Calculated properties

Within HSE06 hybrid DFT, a Si<sub>Hf</sub>-C<sub>O</sub> pair in monoclinic HfO<sub>2</sub> (oxygen site having 4 hafnium neighbours, mean distance 2.20 Å, excess of spin-up over spin-down worth 0 μB at charge +2 and 1 μB at charge +1, charge +2 relaxed to a metastable form) (remark: it has rearranged away from the named sites; one charge is never the lowest (negative U)) is found to have a configuration coordinate displacement ΔQ for the +2/+1 transition of 2.85 amu^½ Å and a ΔR<sub>max</sub> between charge states +2 and +1 of 0.15 Å.
Within r2SCAN meta-GGA, a Si<sub>C</sub>-Al<sub>Si</sub> pair in 4H-SiC (on the quasi-cubic site of C and the quasi-cubic site of Si, net spin 0 μB at charge +1 and 1 μB at charge 0) is found to have a configuration coordinate displacement ΔQ for the +1/0 transition of 1.55 amu^½ Å and a ΔR<sub>max</sub> between charge states +1 and 0 of 0.23 Å.